Computed values

At the r²SCAN ΔSCF on r²SCAN+rVV10 geometries level, a surface Ti atom (bonded to 4 O and 2 F; 1.9 Å below the surface's top heavy atom; one of 6 alike) of fluorinated rutile TiO2(110), with 5.2 terminal F and 5.2 bridging F per nm² (remark: its lab check passed, but had no case like this; one of several forms of this termination; the surface is metastable, as it has a lower form; its calibration, in a metal, may not carry over; less sure, as electrons probably drifted into a level that the hole pulls down; functionals disagree widely; less sure for a transition metal in a compound) shows a core-level Ti 2p3/2 binding energy (from the vacuum level, calibrated to one measured line) of 465.72 eV.

According to B3LYP-D4/C-PCM with 12 explicit outer waters, aqueous [In(C4H13N3)(H2O)3]³⁺ (octahedral, singlet, ligand bound by 3 amine N; ligand, in any protonation state: diethylenetriamine) has a mean bond length from In to the ligand's amine N of 2.274 Å, a mean bond length from In to water of 2.227 Å, a number of hydrogen bonds donated to the outer waters of 9 and a number of hydrogen bonds accepted from the outer waters of 3.